First-principles data

1. ruthenium gallium phosphide Ru<sub>2</sub>GaP (P2<sub>1</sub>), -3% [001] uniaxial strain: MACE-MPA-0 (machine-learned potential) energy relative to the unstrained cell 5.761 meV/atom, uniaxial stress, positive in tension -4.504 GPa
2. GeSb2S2Te2 (R3m), +3% biaxial strain in the (0001) plane: rev-vdW-DF2 energy relative to the unstrained cell 12.09 meV/atom, mean in-plane stress, positive in tension 2.340 GPa
3. Sr3HfTi2O9 (P-3m1), +3% biaxial strain in the (0001) plane: PBEsol energy relative to the unstrained cell 22.46 meV/atom, mean in-plane stress, positive in tension 9.597 GPa
4. sodium lithium copper oxide NaLi<sub>2</sub>CuO<sub>2</sub> (I4mm), +3% biaxial strain in (001), no Poisson relaxation: PBEsol energy relative to the unstrained cell 6.600 meV/atom, mean in-plane stress, positive in tension 3.260 GPa
5. titanium vanadium nitride Ti<sub>4</sub>VN<sub>5</sub> (R-3m), (11-20)-plane biaxial strain: +2.25%: GFN1-xTB (tight binding) energy relative to the unstrained cell 9.332 meV/atom, mean in-plane stress, positive in tension 7.386 GPa
6. Cd<sub>2</sub>SeTe (P-4m2), (001)-plane biaxial strain: -2.4%: PET-OMAD-S+D3(BJ) (machine-learned potential) energy relative to the unstrained cell 4.618 meV/atom, mean in-plane stress, positive in tension -1.008 GPa
7. InAlPSb (Pmm2), -3% [001] uniaxial strain: LDA energy relative to the unstrained cell 4.163 meV/atom, uniaxial stress, positive in tension -1.622 GPa
8. half-Heusler ScPdSb (F-43m), (110)-plane biaxial strain: +1.5%: PBE energy relative to the unstrained cell 5.147 meV/atom, mean in-plane stress, positive in tension 2.432 GPa
9. RuNiGeSi (Pmn2<sub>1</sub>), -1% [100] uniaxial strain: MACE-MPA-0 (machine-learned potential) energy relative to the unstrained cell 0.470 meV/atom, uniaxial stress, positive in tension -1.113 GPa
10. Li<sub>2</sub>GeS<sub>3</sub> (Cc), under +1.12% shear between [001] and [010]: LDA (remark: doubtful: it includes the strain energy of another functional's geometry) energy relative to the unstrained cell 0.114 meV/atom
11. GaAlNP (Cm), -3% biaxial strain in the (010) plane, other dimensions held: PBEsol (remark: doubtful) energy relative to the unstrained cell 23.88 meV/atom
12. hafnium zirconium titanium nitride Hf<sub>3</sub>ZrTi<sub>2</sub>N<sub>6</sub> (P-1), (001)-plane biaxial strain: +0.8%: PET-OMat-S (machine-learned potential) energy relative to the unstrained cell 1.841 meV/atom, mean in-plane stress, positive in tension 3.300 GPa